Calculated properties

Compound; Space group; Case; Theory; Remark; Result
otherwise clean Si(001)-2×1 with one Ge atom in the nearest like top site not bonded to the site; -; "reaction PH2* → PH* + H* (decomposition of an adsorbed fragment; the group's H moves to a surface Si atom that is two bonds from its site, and its P atom bonds to a surface Ge atom that is two bonds from its site) at the two atoms of one dimer (Si-PH2 and Si-H), cell cross-section 2.36 nm² parallel to the surface"; RPBE//r2SCAN+rVV10; "not checked against measurements; a bare dimer is flat rather than buckled in some state; its electronic state is in doubt"; reaction energy 0.29 eV
SiH2(NHtBu)2 adsorbed on bare anatase TiO2(101); -; 0.52 intact molecules per nm²; r2SCAN+rVV10; at best metastable, as a reacted form is lower in r2SCAN+rVV10; "min. d(N–Ti), adsorbate N to surface Ti 2.39 Å; largest Δd(Si-N) on adsorption 0.087 Å; largest Δd(C-N) on adsorption 0.070 Å; largest Δd(Si-H) on adsorption -0.019 Å"
isolated neutral Na–Bi atom pair; -; lowest-energy state found, zero impact parameter, as a function of c.m. collision energy; scalar-relativistic PBE0; "not checked against measurements; lacks spin-orbit coupling, which matters here"; "minimum interatomic separation R_min in a collision at 1 eV 2.174 Å; minimum interatomic separation R_min in a collision at 3 eV 1.982 Å; minimum interatomic separation R_min in a collision at 10 eV 1.651 Å; minimum interatomic separation R_min in a collision at 30 eV 1.340 Å; minimum interatomic separation R_min in a collision at 100 eV 1.046 Å"
GaN; P63mc; ordered alloy with In on 1 of 4 Ga sites, wurtzite structure, neutral Ga3InN4 cell of symmetry P3m1, In fills whole (0001) planes, in tension along [0001], other stresses relaxed; DFT (r2SCAN); -; "volumetric strain at a tensile strain of 1% 0.6 %; volumetric strain at a tensile strain of 2.5% 1.5 %; volumetric strain at a tensile strain of 5% 3.1 %; volumetric strain at a tensile strain of 7.5% 4.8 %; volumetric strain at a tensile strain of 10% 6.7 %; volumetric strain at a tensile strain of 12.5% 8.9 %"
β-Si₃N₄(0001) (NH₂: 6.0 nm⁻², NH: 6.0 nm⁻²); -; "band of the C-C stretch of CH bonded to two C and Hf (mixed with the skeletal bend at Hf bonded to five C and three N; the lower in wavenumber of 2 such; one mode per cell) at the reacting site after the step N-H* + HfCp(NMe2)3 → N-Hf(C5H5)(NMe2)2* + HNMe2, cell covering 1.5 square nanometres"; DFT (PBEsol); "such values missed their lab check in r2SCAN+rVV10; the product may have lower forms"; harmonic vibrational frequency 1139 1/cm
cyclo[C(CC)CHCHC(CH₂)CHCH](ads) on Ru(0001); -; -; r2SCAN+rVV10//rev-vdW-DF2; the same calculation in rev-vdW-DF2 missed its lab check; formation energy (reference species: CH₄(g), H₂(g)) 8.88 eV
uncharged aqueous species [Ni(C₂H₄NO₂)₂(H₂O)₂]; -; "octahedral, triplet, ligand bound by 2 amine N and 2 carboxyl O; ligand, in any protonation state: glycinate"; ωB97M-V/SMD//B3LYP-D4 with 12 explicit outer waters; -; total intrinsic atomic orbital (IAO) charge on the outer waters -0.07 e
wurtzite AlN; P6₃mc; Si replacing N, charge 0, spin 1/2, about C1 symmetry, nucleus: Al with 3 N at 1.88 to 1.89 Å and 1 Si at 2.25 Å, 2.25 Å from the atom with the most spin; hybrid DFT (HSE06); -; "quadrupole coupling constant CQ(²⁷Al) 2.05 MHz; nuclear quadrupole coupling asymmetry η 0.61; Voronoi spin population of the atom 0.002 electrons; Ns↑ − Ns↓ in the atom's PAW sphere -0.002 electrons; Np↑ − Np↓ in the atom's PAW sphere -0.003 electrons; integrated d spin density inside the atomic PAW sphere 0.001 electrons"
LaAuBi₂ intermetallic; P4/nmm; DFT-r2SCAN optimised crystal structure; LAK; without dispersion, so weakly bound layers or chains may lie too far apart; "ρ₀λ product along a (constant mean free path approximation) 18.2 ×10⁻¹⁶ Ω m²; product of bulk resistivity and electron mean free path for current along c, with constant mean free path 36.8 ×10⁻¹⁶ Ω m²; ρλ product (constant mean free path, from the direction-averaged conductivity) 21.9 ×10⁻¹⁶ Ω m²"
BaPd₂P₄ (barium palladium phosphide); I4/mmm; DFT-r2SCAN optimised crystal structure; LAK + Boltzmann transport with a constant mean free path; not checked against measurements; "orbital contribution to the transverse MR ratio (3-axis avg., B·λ = 100 T·nm) 3.1 %; orbital contribution to the transverse MR ratio (3-axis avg., B·λ = 1000 T·nm) 88 %; longitudinal orbital magnetoresistance Δρ/ρ at Bℓ = 100 T nm, averaged over three axes 1.0 %; longitudinal orbital magnetoresistance Δρ/ρ at Bℓ = 1000 T nm, averaged over three axes 21 %"
interstitial H in amorphous InGaZnO4 of low density (5.53 g/cm³); -; mean over samples; hybrid DFT (HSE06); "a learned potential made the glass; not checked against measurements; the RPA puts such levels lower in energy"; depth of the (+1/-1) level below the conduction band edge with each charge state at its most stable site and only the hydride counted at -1 -0.73 eV
Ti(N(CH3)2)2Cp adsorbed on Al-terminated γ-TiAl(110); -; -; rev-vdW-DF2; -; maximum C–C bond distance in the adsorbate 1.42 Å
polar orthorhombic ZrO₂ (space group 29) with cation-site Mg at 3.12% and compensating O vacancies on 1.56% of the O sublattice; -; ε_biax = +2%, (001) film, one Zr₃₁MgO₆₃ SQS, monodomain, axes: 1 long, 3 along P (P = 0 in fluorite); r2SCAN+rVV10; not checked against measurements; "e33 piezoelectric coefficient -2.07 C/m2; e31 piezoelectric coefficient -2.81 C/m2; e32 piezoelectric coefficient -2.12 C/m2; e15 piezoelectric coefficient -0.51 C/m2; e24 piezoelectric coefficient 0.55 C/m2"
Sc-doped antipolar orthorhombic Pbca Hf₀.₅Zr₀.₅O₂ with 6.25% Sc on the cation sites and 1.56% charge-compensating O vacancies on the O sites; -; lattice-matched to the polar phase's (111) plane under +1% biaxial strain, own minimum-energy orientation, cation disorder from a single Hf₁₅Zr₁₅Sc₂O₆₃ SQS; HSE06 on r2SCAN+rVV10 geometries; not checked against measurements; "shift of the highest occupied level from its position in the polar Pca2_1 film, using anion alignment -0.09 eV; lowest unoccupied level relative to that of the polar Pca21 film, aligned at the anions 0.04 eV"
cyclo[CH₂CH₂CH₂CH₂CH]* → cyclo[CH₂CH₂CH₂CHCH]* + H* on Co(0001); -; -; harmonic transition-state theory on RPBE//rev-vdW-DF2; -; "base-10 logarithm of the forward reaction rate constant in s⁻¹ at 200 °C 11.6; base-10 logarithm of the forward reaction rate constant in s⁻¹ at 300 °C 11.9; base-10 logarithm of the forward reaction rate constant in s⁻¹ at 400 °C 12.1; log₁₀(k_−1/s⁻¹), reverse step, per site with θ = 1 for each reacting adsorbate, T = 300 °C 8.5"
an intermediate of the gas-phase silylation Rh(CH2CHCHCH2)Cp + SiH4 → Rh(CH2CHCHCH2)(SiH3) + CpH; -; singlet, whose only reacting bonds are the old Rh-C and the new Rh-Si, off the path; ωB97X-D3(BJ); -; "Rh–C separation for the bond that undergoes scission in the reaction 2.18 Å; Mayer bond order of the Rh–C bond broken in the reaction 1.88; H–Si separation for the bond that undergoes scission in the reaction 2.16 Å; Mayer bond order of the H–Si bond broken in the reaction 0.20; Rh-Si bond distance (bond that forms during the reaction) 2.30 Å; Mayer bond order (MBO) of the Rh–Si bond created during the reaction 0.83"